TiMoCN (P3̄m1, trigonal), V_Ti⁰ (next to 6 N), supercell size: 32 atoms by r²SCAN → near-Fermi-level density of states (DOS, window half-width ≈ 0.4 eV) 0.403 states/eV per atom
SrCaSi(110) surface (F4̄3m, cubic), thickness t = 7.8 Å by HSE12s → calculated band-gap energy 0.27 eV
Mo₂RhPt (P4/mmm, tetragonal), Pt_Mo⁰, supercell size: 32 atoms by r2SCAN-L → near-Fermi-level density of states (DOS, window half-width ≈ 0.4 eV) 0.804 states/eV per atom
Y₂CoAg (P4/mmm, tetragonal), Ni_Co, 1/8 substitution by PET-OMat-S (machine-learned potential) → ΔE_sub -0.43 eV
MgMnCr₄Se₈ (F4̄3m, cubic) by GGA-PBEsol → max. atomic spin moment ms 4.120 Bohr magnetons
Mg₂SiSe₄ (Fd3̄m, cubic) by CAM-B3LYP → volume per atom 22.1 Å^3/atom
W₄Se₃Te₅ (P3m1, trigonal), I_Te (site 3 of 5), 1/15 substitution by rVV10 → ΔE_sub 0.90 eV
Nb3WVC5 (R3m), neutral Nb-on-V antisite, 40-atom cell, from the pure elements by GGA-PBEsol (remark: doubtful) → formation energy E_f -0.35 eV